Calculated properties

BaMgBi₂ (#11); HSE06 with spin-orbit coupling; HSE06+SOC band gap 0.21 eV; topological energy gap from the HSE06 hybrid functional 0.21 eV
Hf₆FeBi₂ (#189); r2SCAN; net magnetic moment μ 0.15 μB/atom